Calculated properties

formula; symmetry; system; method; remark; result
Be₂Ru; P6₃/mmc; neutral vacancy on the beryllium sublattice (V_Be) (site 2 of 2), 36-atom host supercell, Be-rich regime; PET-OMat-S (machine-learned potential); -; E_form 1.98 eV
Sn₂GeS₃; -; 2D slab; WC; -; ionization potential (IP) 4.58 eV
Cu; C2/m; Fe substituting for Cu (site 1 of 2), 1 in 27; WC; -; "density of states within about 0.4 eV of the Fermi energy 0.376 states/eV per atom; spin polarisation of the electronic states near the Fermi level -28.88 %; total spin magnetic moment of the cell 2.508 μB; largest atomic spin magnetic moment 2.464 μB"
Mg₂AlGa₃Te₈; C2; -; MACE-MPA-0+D3(BJ) (machine-learned potential); -; volume per atom 31.7 Å³/atom
V₆Mo₅Ir; Immm; neutral iridium on the molybdenum site (Ir_Mo) (site 2 of 3), 24-atom supercell, referenced to the pure elements; r2SCAN+D3(BJ)+SOC; doubtful: it includes the strain energy of another functional's geometry; E_form -1.24 eV
Au₃InBi; P3m1; -; PBEsol; -; density of states within about 0.4 eV of the Fermi energy 0.358 states/eV per atom
Mg₁₂PtIn₃; P4/mmm; -; vdW-DF2; -; density of states within about 0.4 eV of the Fermi energy 0.419 states/eV per atom
SrVO₃ (010) surface; P2₁/m; film 7.9 angstroms in thickness; HSEsol; -; magnetic moment 0.20 μ_B/atom